substitutional Co on Si sites at the (114)[1-10] symmetric tilt grain boundary of C11b-WSi2 (solute swapped for a Si atom 1.7 Å from the plane of the boundary, one per 0.82 nm² of boundary area) was studied in r²SCAN (remark: not checked against measurements; may not be fully relaxed), where its segregation energy from a substitutional site in bulk WSi2 (negative if bound) equals -1.22 eV.